Calculations on V_O with NH added, near the amorphous SiO2/amorphous InGaZnO4 interface (within non-crystalline InGaZnO4, 2.2 Å from interface no. 1) with HISS (remark: one site in one model; a metastable level in HSE06; the same calculation in HSE06 missed its lab check) yield a transition level above valence band of amorphous InGaZnO4 (+1/0) of 1.21 eV.